First-principles data

crystal & symmetry & case & theory & remark & result \\
\hline
monoclinic HfO2 & P21/c & interstitial C, net spin 0 μB at charge 0 and 1 μB at charge -1, in a metastable form at charge -1 & HSE & one charge is never the lowest (negative U); from an extrapolated curve; such values missed their lab check & energy released on relaxing charge state -1 from the equilibrium geometry of charge state 0 to its own 1.76 eV; Huang-Rhys parameter for charge state -1, from the relaxed geometry of charge state 0 58 \\
wurtzite GaN & P63mc & Mn on Ga's site, net spin 2 μB at charge +2 and 3 μB at charge +1 & HSE & such values missed their lab check & energy released on relaxing charge state +2 from the equilibrium geometry of charge state +1 to its own 0.64 eV; Huang-Rhys parameter for charge state +2, from the relaxed geometry of charge state +1 11; effective phonon frequency ħΩ for charge state +2 in the +2/+1 configuration coordinate diagram 52 meV; energy released on relaxing charge state +1 from the equilibrium geometry of charge state +2 to its own 0.76 eV; Huang-Rhys parameter for charge state +1, from the relaxed geometry of charge state +2 14; effective phonon frequency ħΩ for charge state +1 in the +2/+1 configuration coordinate diagram 52 meV \\
alpha-quartz silica & P3$_{2}$21 & oxygen vacancy defect neighboring silicon-site boron, μ$_{tot}$(q = +1) = 0 μB, μ$_{tot}$(q = 0) = 1 μB, q = +1 in a metastable atomic configuration & HSE & such values missed their lab check & energy released on relaxing charge state +1 from the equilibrium geometry of charge state 0 to its own 2.23 eV; Huang-Rhys parameter for charge state +1, from the relaxed geometry of charge state 0 57; effective phonon frequency ħΩ for charge state +1 in the +1/0 configuration coordinate diagram 35 meV; energy released on relaxing charge state 0 from the equilibrium geometry of charge state +1 to its own 2.84 eV; Huang-Rhys parameter for charge state 0, from the relaxed geometry of charge state +1 52; effective phonon frequency ħΩ for charge state 0 in the +1/0 configuration coordinate diagram 51 meV \\
diamond cubic silicon & - & hydrogen interstitial defect neighboring a silver substitutional, net spin moment: 2 μB for charge 0, 1 μB for charge -1 & HSE & the spin is unsure; such values missed their lab check & energy released on relaxing charge state 0 from the equilibrium geometry of charge state -1 to its own 0.16 eV; Huang-Rhys parameter for charge state 0, from the relaxed geometry of charge state -1 12; effective phonon frequency ħΩ for charge state 0 in the 0/-1 configuration coordinate diagram 13 meV; energy released on relaxing charge state -1 from the equilibrium geometry of charge state 0 to its own 0.13 eV; Huang-Rhys parameter for charge state -1, from the relaxed geometry of charge state 0 12; effective phonon frequency ħΩ for charge state -1 in the 0/-1 configuration coordinate diagram 11 meV \\
4H-SiC & P63mc & Cu on Si's site, on the hexagonal site of Si, net spin 3 μB at charge 0 and 2 μB at charge -1 & r²SCAN & such values missed their lab check & energy released on relaxing charge state 0 from the equilibrium geometry of charge state -1 to its own 0.24 eV; Huang-Rhys parameter for charge state 0, from the relaxed geometry of charge state -1 3.9; effective phonon frequency ħΩ for charge state 0 in the 0/-1 configuration coordinate diagram 48 meV; energy released on relaxing charge state -1 from the equilibrium geometry of charge state 0 to its own 0.25 eV; Huang-Rhys parameter for charge state -1, from the relaxed geometry of charge state 0 3.9; effective phonon frequency ħΩ for charge state -1 in the 0/-1 configuration coordinate diagram 50 meV \\
zincblende Si$_{0.5}$Ge$_{0.5}$ & - & hydrogen interstitial defect, alloy with ordered site occupancy, spin-only moment 1 μ_B at charge state 0, 0 μ_B at charge state -1 & r²SCAN & one charge is never the lowest (negative U); depends on the cell's size; from an extrapolated curve; such values missed their lab check & energy released on relaxing charge state 0 from the equilibrium geometry of charge state -1 to its own 0.04 eV; Huang-Rhys parameter for charge state 0, from the relaxed geometry of charge state -1 2.3 \\
β-silicon nitride & - & iridium interstitial defect, μ$_{tot}$(q = -2) = 1 μB, μ$_{tot}$(q = -3) = 0 μB, q = -2 in a metastable atomic configuration & DD-r2SCAN & one charge is never the lowest (negative U); such values missed their lab check & energy released on relaxing charge state -2 from the equilibrium geometry of charge state -3 to its own 1.15 eV; Huang-Rhys parameter for charge state -2, from the relaxed geometry of charge state -3 37; effective phonon frequency ħΩ for charge state -2 in the -2/-3 configuration coordinate diagram 27 meV; energy released on relaxing charge state -3 from the equilibrium geometry of charge state -2 to its own 1.35 eV; Huang-Rhys parameter for charge state -3, from the relaxed geometry of charge state -2 40; effective phonon frequency ħΩ for charge state -3 in the -2/-3 configuration coordinate diagram 30 meV \\
IGZO (InGaZnO$_{4}$) & P2/m & gallium-site chromium, cation-ordered structure, total magnetic moment 2 μB for q = +1 and 3 μB for q = 0 & r²SCAN & from an extrapolated curve; such values missed their lab check & energy released on relaxing charge state 0 from the equilibrium geometry of charge state +1 to its own 1.02 eV; Huang-Rhys parameter for charge state 0, from the relaxed geometry of charge state +1 29 \\
diamond-cubic germanium & - & platinum substitutional, net spin moment: 0 μB for charge 0, 1 μB for charge -1 & HISS & the spin is unsure; such values missed their lab check & energy released on relaxing charge state 0 from the equilibrium geometry of charge state -1 to its own 0.15 eV; Huang-Rhys parameter for charge state 0, from the relaxed geometry of charge state -1 15; effective phonon frequency ħΩ for charge state 0 in the 0/-1 configuration coordinate diagram 10 meV; energy released on relaxing charge state -1 from the equilibrium geometry of charge state 0 to its own 0.15 eV; Huang-Rhys parameter for charge state -1, from the relaxed geometry of charge state 0 17; effective phonon frequency ħΩ for charge state -1 in the 0/-1 configuration coordinate diagram 8 meV \\
m-zirconium dioxide & - & zirconium-site calcium, net spin moment: 0 μB for charge 0, 1 μB for charge -1 & HISS & one charge is never the lowest (negative U); from an extrapolated curve; such values missed their lab check & energy released on relaxing charge state 0 from the equilibrium geometry of charge state -1 to its own 3.66 eV \\
α-aluminum oxide & R-3c & aluminum-site rhodium, net spin moment: 2 μB for charge +2, 1 μB for charge +1 & HSE & such values missed their lab check & energy released on relaxing charge state +2 from the equilibrium geometry of charge state +1 to its own 0.88 eV; Huang-Rhys parameter for charge state +2, from the relaxed geometry of charge state +1 11; effective phonon frequency ħΩ for charge state +2 in the +2/+1 configuration coordinate diagram 66 meV; energy released on relaxing charge state +1 from the equilibrium geometry of charge state +2 to its own 0.95 eV; Huang-Rhys parameter for charge state +1, from the relaxed geometry of charge state +2 12; effective phonon frequency ħΩ for charge state +1 in the +2/+1 configuration coordinate diagram 68 meV \\